First-principles data

SiTe2 in I-42d, (112) slab
functional: r2SCAN+rVV10
surface energy: 0.5 J/m2

CrSbSiO6 in P-31c
functional: r2SCAN+U
net magnetic moment: 0.0 μB/atom

CsCuZnTiSe4 in Ama2
functional: HSEsol
static dielectric constant: 8

Sc2HfAu3 in P21/m
functional: r²SCAN
shear modulus: 37 GPa
Young's modulus: 102 GPa

YHfZrPt2AuSb4 in I212121
functional: HSE06
calculated least direct gap: 0.95 eV
calculated band gap with spin-orbit coupling: 0.70 eV

CaLa3Rh4O14 in Pmna, (010) slab
functional: r²SCAN
surface energy: 1.2 J/m2

YGaC3 in P6/mmm
functional: r²SCAN
volume: 13 Å³/atom

Li5SrMgBi2Sb in R3m
functional: HSE06+D3
volume: 21 Å³/atom